Simulation summary

formula, case, method, remark, result
one Mg atom on free-standing monolayer 1H-MoTe2 with one Te vacancy in the upper face, -, r²SCAN+rVV10, not checked against measurements; assumes that the spin changes freely, barrier to pass through the sheet from where it lands (from above) 3.10 eV; barrier to pass through the sheet from where it lands (from below) 1.36 eV
bare (110) face of molybdenum, "reaction HfCl4 → HfCl3* + Cl* at a full inhibitor layer of (dimethylamino)trimethylsilane (bound by SiMe3(NMe2) → SiC5H14N* + ½ H2; 2.0 per nm²), simulation cell cross-section 1.54 nm²", rev-vdW-DF2//r²SCAN+rVV10, "not checked against measurements; other bonds change too; the inhibitors move aside, over an unknown barrier", reaction energy (from the separated reactants to the adsorbed products) -1.56 eV
amorphous InGaZnO_x (In/Ga/Zn molar ratio 1/1/2), "Ga atom (bonded to 4 O; 3.71 Å from the defect) at an O vacancy holding one H (charge -1; as H on metal; the missing O was bonded to 1 In, 1 Ga and 2 Zn; nearest metals Zn at 2.1 Å, In at 2.3 Å, Zn at 2.3 Å, Ga at 2.5 Å and Ga at 3.4 Å)", r2SCAN, "not checked against measurements; a learned potential made the glass; metals trap two of the electrons, and in HSE06 such forms are almost never as stable as charge +1; includes a lasting rearrangement of the glass; without the cell's charged background, about 0.2 eV higher per unit of positive charge; with the core hole its sign may differ", initial-state Ga 1s binding-energy shift (relative to its element's mean in the defect-free film) -0.35 eV; initial-state Ga 1s binding-energy shift (relative to the same atom without the defect) -0.05 eV
isolated neutral Tc–Bi atom pair, lowest-energy electronic state found, scalar-relativistic r²SCAN, -, energy of the next electron configuration found above the lowest (2 Å apart) 0.13 eV; energy of the next electron configuration found above the lowest (2.2 Å apart) 0.11 eV; energy of the next electron configuration found above the lowest (2.4 Å apart) 0.22 eV
CCHO adsorbed on Ru(10-11), -, rev-vdW-DF2, -, shortest bond from adsorbate C to surface Ru 2.09 Å; shortest bond from adsorbate O to surface Ru 2.13 Å; C-C bond length within the adsorbate 1.44 Å; C-H bond length within the adsorbate 1.10 Å; C-O bond length within the adsorbate 1.40 Å
monoclinic HfO2, "Na substitutional on Hf, charge state -3, free-carrier scattering neglected, defect concentration 1 × 10²⁰ cm⁻³, directionally averaged", HSE06 (partly with r²SCAN force constants) + T-matrix and Boltzmann transport, the same calculation in r2SCAN missed its lab check on dopants that give free carriers; the defect's scattering is probably a little low; the host's anharmonic force constants fit less well than usual, lattice thermal conductivity at 300 K (with only the defect's force-constant change) 9.61 W/(m K)
Cu substituting for one W atom at a depth of 5.1 Å in Si-terminated tetragonal WSi2(112), -, BEEF-vdW on rescaled rev-vdW-DF2 geometries, the same calculation in rev-vdW-DF2 missed its lab check on pure metals, "substitution energy (Cu taken from solid Cu, W returned to solid W) 2.43 eV"
reaction AgCl(C2H4)(g) + e⁻ → AgCl⁺(g) + C2H4(g) + 2e⁻, -, ωB97M-V//ωB97X-D3(BJ), not checked against measurements, thermochemical threshold energy at 0 K 10.91 eV